With r2SCAN, we obtain for P substituting for Si at the (113) twin boundary in C54 TiSi2 (substituting for Si 2.7 Å from the boundary plane, one solute atom per 0.72 nm², with a the shortest axis and c the longest) (remark: not checked against measurements) a ΔE_seg from a substitutional site in bulk TiSi2 (negative = attractive) of -0.02 eV.